DFT results

We ran PET-OMATPES scaled to r2SCAN, in a cluster expansion on structures that the potential relaxed and DFT didn't on NiBe in Pm-3m and found that its antisite concentration at 1000 K from a DFT-scaled cluster expansion of a machine-learned potential is 0.0 % and its E$_{ord}$ (MLIP-CE, scaled to DFT) is 258 meV/atom.